Zr2PbP (P63/mmc), -0.5% biaxial strain in the (10-10) plane | BLYP (remark: doubtful: the average over energy may be far from the value at the Fermi level itself, and can even change the other way) | density of electronic states g(E) within roughly 0.2 eV on either side of the Fermi level: 0.760 states/eV per atom
Co3NiGa2 (P-3m1), on the lattice of Rh3NiGa2 | GGA-PBEsol | density of electronic states g(E) within roughly 0.2 eV on either side of the Fermi level: 1.044 states/eV per atom | spin polarization near EF: -38.14 % | largest on-site spin moment: 0.995 μ_B
HfTi4C5 (R-3m), +3% uniaxial strain along [11-20], other dimensions held | GGA-PBEsol | density of electronic states g(E) within roughly 0.2 eV on either side of the Fermi level: 0.158 states/eV per atom | elastic strain energy: 13.91 meV/atom | uniaxial tensile stress (negative in compression): 13.91 GPa
V3NbAl2N2 (P3m1), +1.5% biaxial strain in the (11-20) plane | r²SCAN | density of electronic states g(E) within roughly 0.2 eV on either side of the Fermi level: 0.576 states/eV per atom | elastic strain energy: 6.563 meV/atom | average of the two in-plane principal stresses (tension taken as positive): 5.809 GPa
Pt4SiGe3 (Pm), -2% biaxial strain in the (100) plane | GGA-PBEsol | density of electronic states g(E) within roughly 0.2 eV on either side of the Fermi level: 0.244 states/eV per atom | elastic strain energy: 9.248 meV/atom | average of the two in-plane principal stresses (tension taken as positive): -4.600 GPa
Eu2AuGe (Fm-3m), +2.25% shear strain between [001] and [110] | SCAN | density of electronic states g(E) within roughly 0.2 eV on either side of the Fermi level: 2.386 states/eV per atom | mean carrier speed at the Fermi energy: 1.032 10⁵ m/s | spin polarization near EF: 89.83 % | largest on-site spin moment: 6.546 μ_B
TaB3 (R-3m) | r²SCAN | density of electronic states g(E) within roughly 0.2 eV on either side of the Fermi level: 0.076 states/eV per atom
Ce2FeGe4 (Amm2), -1% uniaxial strain along [100] | r²SCAN | density of electronic states g(E) within roughly 0.2 eV on either side of the Fermi level: 1.049 states/eV per atom | spin polarization near EF: 24.17 % | largest on-site spin moment: 1.788 μ_B
TaMo (C2/m) | HSEsol | density of electronic states g(E) within roughly 0.2 eV on either side of the Fermi level: 0.530 states/eV per atom
Cu7Al (I4/mmm) | GGA-PBEsol | density of electronic states g(E) within roughly 0.2 eV on either side of the Fermi level: 0.278 states/eV per atom
KRhF6 (R-3) | LDA | density of electronic states g(E) within roughly 0.2 eV on either side of the Fermi level: 0.800 states/eV per atom | spin polarization near EF: -99.64 % | largest on-site spin moment: 1.161 μ_B
ordered Ta0.5Nb0.5Ir3 (P-6m2), +4.5% biaxial strain in the (0001) plane | TPSS | density of electronic states g(E) within roughly 0.2 eV on either side of the Fermi level: 0.464 states/eV per atom
CdAsI (P2_1/m), +3% biaxial strain in the (001) plane | LDA | density of electronic states g(E) within roughly 0.2 eV on either side of the Fermi level: 0.193 states/eV per atom | elastic strain energy: 7.542 meV/atom | average of the two in-plane principal stresses (tension taken as positive): 1.267 GPa
FeSn8 (P-62m) | SG4 | density of electronic states g(E) within roughly 0.2 eV on either side of the Fermi level: 0.636 states/eV per atom
Cs3Rb3Bi2 (P3m1) | vdW-DF2 | density of electronic states g(E) within roughly 0.2 eV on either side of the Fermi level: 0.709 states/eV per atom
SrAg3 (Pmmn) | LDA | density of electronic states g(E) within roughly 0.2 eV on either side of the Fermi level: 0.348 states/eV per atom | energy relative to the R-3m phase: -10.80 meV/atom
TiCoCu (I4mm), +2.4% biaxial strain in the (001) plane | LDA (VWN) | density of electronic states g(E) within roughly 0.2 eV on either side of the Fermi level: 0.818 states/eV per atom | mean carrier speed at the Fermi energy: 1.987 10⁵ m/s | spin polarization near EF: -9.07 % | largest on-site spin moment: 0.417 μ_B
MnFe6Pt (Pmm2) | BEEF-vdW | density of electronic states g(E) within roughly 0.2 eV on either side of the Fermi level: 0.816 states/eV per atom | spin polarization near EF: -8.15 % | largest on-site spin moment: 2.963 μ_B
Co5Ru4 (I4/mmm) | MS-B86bl | density of electronic states g(E) within roughly 0.2 eV on either side of the Fermi level: 1.066 states/eV per atom | spin polarization near EF: 2.65 % | largest on-site spin moment: 1.836 μ_B
HfIr5Al4 (P4/mmm), +1.5% uniaxial strain along [001] | LDA | density of electronic states g(E) within roughly 0.2 eV on either side of the Fermi level: 0.227 states/eV per atom
Hf2TiGe2 (P4/mbm) | optB88-vdW | density of electronic states g(E) within roughly 0.2 eV on either side of the Fermi level: 0.876 states/eV per atom
CrFeRhGe (F-43m) | mBEEF | density of electronic states g(E) within roughly 0.2 eV on either side of the Fermi level: 0.672 states/eV per atom | mean carrier speed at the Fermi energy: 1.928 10⁵ m/s | spin polarization near EF: 84.87 % | largest on-site spin moment: 2.418 μ_B
NbW2S3Te3 (Cm), +2.4% biaxial strain in the (100) plane, other dimensions held | r²SCAN | density of electronic states g(E) within roughly 0.2 eV on either side of the Fermi level: 0.334 states/eV per atom
TiMo7 (Cmmm), -2% biaxial strain in the (100) plane | r²SCAN | density of electronic states g(E) within roughly 0.2 eV on either side of the Fermi level: 0.656 states/eV per atom | elastic strain energy: 20.00 meV/atom | average of the two in-plane principal stresses (tension taken as positive): -10.07 GPa